Simulation summary

Calculations on Y3Te2Se (P-3m1) with HSE06 yield a formation energy of -1.67 eV/atom.

Calculations on SnAuZr<sub>6</sub> (Pm-3) with optB88-vdW (remark: doubtful: it includes the strain energy of another functional's geometry) yield a formation energy of -0.37 eV/atom.

With PET-OMat-S (machine-learned potential), we obtain for Sn<sub>5</sub>Zn (Cmmm) (remark: doubtful: it relaxed to a cell whose proportions differ from the given one's by over 8%) a formation energy of 0.07 eV/atom.

With SCAN, we obtain for HfAuAgZn (F-43m) a formation energy of -0.35 eV/atom.

Calculations on InAlHg<sub>4</sub>Sr<sub>2</sub>Si<sub>2</sub> (C2) with PBEsol yield a formation energy of -0.32 eV/atom.

With LDA, we obtain for Mg<sub>2</sub>Sr<sub>2</sub>SiGe (Pmc2<sub>1</sub>) a formation energy of -0.53 eV/atom.

With WC, we obtain for CuLuSrSe<sub>3</sub> (Cmcm) (remark: doubtful: it includes the strain energy of another functional's geometry) a formation energy of -1.59 eV/atom.

With HSE06, we obtain for AgAlTi<sub>2</sub> (P4/mmm) (remark: doubtful: a missing or small moment may come from starting with too little spin, or none) a formation energy of -0.12 eV/atom.

Calculations on Na<sub>2</sub>KAs (Pmmn) with PBEsol yield a formation energy of -0.36 eV/atom.

Calculations on ZnRh<sub>2</sub>Hf (Fm-3m) with PBEsol yield a formation energy of -0.82 eV/atom.

Calculations on Hf2ZrTiO8 (Cmmm) with r2SCAN yield a formation energy of -3.70 eV/atom.

Calculations on Nb2Ru3Al (Cmmm) with optB88-vdW yield a formation energy of -0.42 eV/atom.

Calculations on NbHf<sub>2</sub>CN<sub>2</sub> (Imm2) with SevenNet-l3i5 (machine-learned potential) yield a formation energy of -1.35 eV/atom.

With r2SCAN+rVV10, we obtain for AgTi<sub>2</sub>H<sub>2</sub> (I4/mmm) a formation energy of -0.28 eV/atom.

With PBEsol, we obtain for PdV<sub>2</sub>C (R3m) a formation energy of -0.49 eV/atom.

With optB88-vdW, we obtain for GeP<sub>2</sub> (Pa-3) a formation energy of 0.08 eV/atom.

With TPSS, we obtain for NbTl<sub>2</sub>RbSe<sub>4</sub> (I-42m) a formation energy of -0.78 eV/atom.

With PBEsol, we obtain for PdNb (P4/nmm) a formation energy of -0.29 eV/atom.

Calculations on In2Ge2ScGaSe6 (C2) with r2SCAN yield a formation energy of -0.63 eV/atom.

With OFR2, we obtain for SnAlMg<sub>6</sub> (P4/mmm) a formation energy of -0.07 eV/atom.

With SevenNet-0 (machine-learned potential), we obtain for Ru<sub>9</sub>MoNb<sub>2</sub> (P-3m1) a formation energy of -0.11 eV/atom.

Calculations on ThMg<sub>2</sub>S<sub>4</sub> (Cmmm) with r2SCAN yield a formation energy of -1.77 eV/atom.

With optB88-vdW, we obtain for SnZrHf<sub>2</sub>Se<sub>8</sub> (P3m1) a formation energy of -1.16 eV/atom.

Calculations on ordered Zn<sub>0.25</sub>Cd<sub>0.75</sub>Te (R3m) with PBEsol yield a formation energy of -0.37 eV/atom.

Calculations on Zn2GeSiSb4 (I-42m) with optB88-vdW (remark: doubtful: it includes the strain energy of another functional's geometry) yield a formation energy of 0.05 eV/atom.

With PET-OMAD-S (machine-learned potential), we obtain for ZrV5N6 (P-3m1) a formation energy of -1.28 eV/atom.

Calculations on ScWN3 (Ama2) with LDA (remark: doubtful: it includes the strain energy of another functional's geometry) yield a formation energy of -1.21 eV/atom.

Calculations on Pb<sub>2</sub>TeBr<sub>2</sub> (R-3m) with vdW-DF3-opt2 yield a formation energy of -0.84 eV/atom.

Calculations on MgScIrSn (F-43m) with r2SCAN yield a formation energy of -0.62 eV/atom.

Calculations on AgCaP (P6<sub>3</sub>/mmc) with LDA yield a formation energy of -0.82 eV/atom.

Calculations on Cu<sub>3</sub>YB<sub>2</sub> (P6/mmm) with PBEsol yield a formation energy of -0.01 eV/atom.

With SevenNet-0 (machine-learned potential), we obtain for La<sub>3</sub>As<sub>2</sub>Se (Immm) a formation energy of -1.77 eV/atom.